compound & space group & case & functional & remark & result & measured \\
\hline
iridium triphosphide & No. 204 & in the IrAs₃ lattice & DFT (PBEsol) & - & Hill-averaged shear modulus GH 89.47 GPa; isotropic Young's modulus in the Voigt–Reuss–Hill (VRH) scheme 190.5 GPa; C11 193.0 GPa; C12 12.95 GPa; C44 89.08 GPa & - \\
PbFeRu₂ & No. 225 & - & PET-OMat-S (machine-learned potential) & - & Hill-averaged shear modulus GH 63.95 GPa; isotropic Young's modulus in the Voigt–Reuss–Hill (VRH) scheme 172.4 GPa; C11 253.1 GPa; C12 157.2 GPa; C44 77.57 GPa; νH 0.348 & - \\
Ni₃Pt₂Ge₂Si₃ & No. 156 & - & PET-OMat-S (machine-learned potential) & - & Hill-averaged shear modulus GH 13.02 GPa; isotropic Young's modulus in the Voigt–Reuss–Hill (VRH) scheme 37.60 GPa; C11 118.3 GPa; C12 107.4 GPa; C13 103.0 GPa; C33 164.3 GPa & - \\
Ga₂Cu₉Au & No. 156 & - & SevenNet-l3i5 (machine-learned potential) & - & Hill-averaged shear modulus GH 28.93 GPa; isotropic Young's modulus in the Voigt–Reuss–Hill (VRH) scheme 80.74 GPa; C11 170.7 GPa; C12 123.2 GPa; C13 95.47 GPa; C33 188.8 GPa & - \\
Zn₃Mg₃S₅Se & No. 156 & - & PET-OMat-S (machine-learned potential) & - & Hill-averaged shear modulus GH 23.40 GPa; isotropic Young's modulus in the Voigt–Reuss–Hill (VRH) scheme 61.96 GPa; C11 93.08 GPa; C12 45.46 GPa; C13 36.00 GPa; C33 106.6 GPa & - \\
Y6ScGaN8 & P2/m & - & PET-OMAD-S (machine-learned potential) & - & Hill-averaged shear modulus GH 99.69 GPa; isotropic Young's modulus in the Voigt–Reuss–Hill (VRH) scheme 249.5 GPa; νH 0.252; polycrystalline P-wave velocity 7.119 km s⁻¹; polycrystalline shear wave velocity 4.101 km s⁻¹; Debye temperature from elastic constants 572.1 K & - \\
BaSb₂ & No. 191 & - & PET-MAD-S 1.6 (machine-learned potential) & - & Hill-averaged shear modulus GH 11.82 GPa; isotropic Young's modulus in the Voigt–Reuss–Hill (VRH) scheme 31.88 GPa; C11 69.05 GPa; C12 52.31 GPa; C13 10.59 GPa; C33 51.02 GPa & - \\
Al₃PAs₂ & No. 44 & - & GFN1-xTB (tight binding) & - & Hill-averaged shear modulus GH 31.73 GPa; isotropic Young's modulus in the Voigt–Reuss–Hill (VRH) scheme 82.44 GPa & - \\
strontium monoselenide & No. 225 & in the SrTe lattice & DFT (r2SCAN) & - & Hill-averaged shear modulus GH 17.28 GPa; isotropic Young's modulus in the Voigt–Reuss–Hill (VRH) scheme 38.57 GPa; C11 33.36 GPa; C12 8.45 GPa; C44 21.51 GPa & - \\
BaSnS2 & R-3m & - & PET-OMat-S (machine-learned potential) & - & Hill-averaged shear modulus GH 23.91 GPa; isotropic Young's modulus in the Voigt–Reuss–Hill (VRH) scheme 60.99 GPa; C11 73.18 GPa; C12 26.74 GPa; C13 35.12 GPa; C33 66.77 GPa & - \\
ordered InP₀.₅As₀.₅ & No. 6 & - & GFN1-xTB (tight binding) & - & Hill-averaged shear modulus GH 18.77 GPa; isotropic Young's modulus in the Voigt–Reuss–Hill (VRH) scheme 51.00 GPa; νH 0.358; empirical Vickers hardness estimate 2.834 GPa; polycrystalline P-wave velocity 4.079 km s⁻¹; polycrystalline shear wave velocity 1.916 km s⁻¹ & - \\
yttrium monoaluminate & No. 167 & - & DFT (r2SCAN) & doubtful: the cell is unstable against strain in DFT & Hill-averaged shear modulus GH 127.8 GPa; isotropic Young's modulus in the Voigt–Reuss–Hill (VRH) scheme 319.3 GPa; C11 399.1 GPa; C12 169.2 GPa; C13 96.01 GPa; C33 396.1 GPa & - \\
ordered Cd₀.₇₅Zn₀.₂₅Te & No. 215 & - & Stillinger-Weber (force field) & - & Hill-averaged shear modulus GH 20.49 GPa; isotropic Young's modulus in the Voigt–Reuss–Hill (VRH) scheme 53.45 GPa; C11 66.86 GPa; C12 34.76 GPa; C44 24.13 GPa; νH 0.304 & - \\
NiCo₇Fe₂ & No. 156 & - & MEAM (force field) & - & Hill-averaged shear modulus GH 83.04 GPa; isotropic Young's modulus in the Voigt–Reuss–Hill (VRH) scheme 219.3 GPa; C11 312.7 GPa; C12 149.9 GPa; C13 137.6 GPa; C33 361.6 GPa & - \\
CoAgAl2 & P4/mmm & - & PET-OMat-S (machine-learned potential) & - & Hill-averaged shear modulus GH 49.76 GPa; isotropic Young's modulus in the Voigt–Reuss–Hill (VRH) scheme 130.6 GPa; C11 187.9 GPa; C12 91.44 GPa; C13 97.04 GPa; C33 124.2 GPa & - \\
AlSc₂N₃ & No. 44 & - & PET-OMat-S (machine-learned potential) & - & Hill-averaged shear modulus GH 58.57 GPa; isotropic Young's modulus in the Voigt–Reuss–Hill (VRH) scheme 155.5 GPa; νH 0.327; polycrystalline P-wave velocity 8.287 km s⁻¹; polycrystalline shear wave velocity 4.200 km s⁻¹; Debye temperature from elastic constants 592.4 K & - \\
Al5GaP6 & P31m & on the lattice of Al5GaAs6 & PET-MAD-S 1.6 (machine-learned potential) & - & Hill-averaged shear modulus GH 44.45 GPa; isotropic Young's modulus in the Voigt–Reuss–Hill (VRH) scheme 104.1 GPa; C11 118.3 GPa; C12 27.82 GPa; C13 13.25 GPa; C33 129.3 GPa & - \\
Fe₃Ge & No. 221 & - & CHGNet 0.3.0 (machine-learned potential) & - & Hill-averaged shear modulus GH 20.53 GPa; isotropic Young's modulus in the Voigt–Reuss–Hill (VRH) scheme 57.83 GPa; C11 110.1 GPa; C12 103.0 GPa; C44 52.70 GPa; νH 0.409 & - \\
Zn₄Cd₄Te₇Se & No. 156 & - & PET-OMat-S (machine-learned potential) & - & Hill-averaged shear modulus GH 16.88 GPa; isotropic Young's modulus in the Voigt–Reuss–Hill (VRH) scheme 44.22 GPa; C11 61.17 GPa; C12 30.17 GPa; C13 22.52 GPa; C33 75.99 GPa & - \\
c-elemental silicon & - & - & DFT (PBEsol) & - & Hill-averaged shear modulus GH 61.22 GPa; isotropic Young's modulus in the Voigt–Reuss–Hill (VRH) scheme 150.8 GPa; C11 156.2 GPa; C12 62.37 GPa; C44 73.17 GPa & shear modulus = 66.6 GPa (isotropic aggregate from single-crystal elastic data), Young's modulus = 161 GPa (polycrystal), C11 = 165.78 GPa (single crystal, 298 K), C12 = 64 GPa (cubic, single crystal, 298 K), C44 = 79.62 GPa (diamond, 298 K, p-type, 410 ohm cm, ultrasound) \\
SnK₄Te₄ & No. 215 & - & DFT (PBEsol) & - & Hill-averaged shear modulus GH 5.68 GPa; isotropic Young's modulus in the Voigt–Reuss–Hill (VRH) scheme 14.92 GPa; C11 25.84 GPa; C12 7.04 GPa; C44 4.01 GPa & - \\
TaNbC2 & P4/mmm & - & PET-OMat-S (machine-learned potential) & - & Hill-averaged shear modulus GH 166.8 GPa; isotropic Young's modulus in the Voigt–Reuss–Hill (VRH) scheme 422.1 GPa; C11 511.3 GPa; C12 247.2 GPa; C13 141.9 GPa; C33 617.6 GPa & - \\
Fe₃VN & No. 221 & - & SevenNet-l3i5 (machine-learned potential) & - & Hill-averaged shear modulus GH 53.77 GPa; isotropic Young's modulus in the Voigt–Reuss–Hill (VRH) scheme 144.2 GPa; C11 223.6 GPa; C12 115.2 GPa; C44 53.46 GPa; νH 0.341 & - \\
NbMoCN & P3m1 & - & MACE-MPA-0 (machine-learned potential) & - & Hill-averaged shear modulus GH 127.7 GPa; isotropic Young's modulus in the Voigt–Reuss–Hill (VRH) scheme 339.4 GPa; C11 486.8 GPa; C12 229.5 GPa; C13 242.7 GPa; C33 582.6 GPa & - \\